{"formula": "Ag/Au(111) (single adatom, B step, triangular microfacet)", "xc": "r²SCAN+rVV10", "remark": "this method missed its lab check on barriers", "Ed on the upper terrace (hop mechanism) [eV]": 0.078, "barrier to adatom hopping along the ascending step edge, on the lower terrace side [eV]": 0.280, "hopping barrier for interlayer transport down the step, measured from the upper-edge site [eV]": 0.329, "ESB for a descending hop (descent transition state relative to terrace transition state) [eV]": 0.215, "interlayer diffusion barrier by the exchange (push-out) mechanism, from the upper step edge [eV]": 0.306, "Ehrlich-Schwoebel (ES) barrier, exchange mechanism, as descent saddle minus terrace saddle [eV]": 0.192}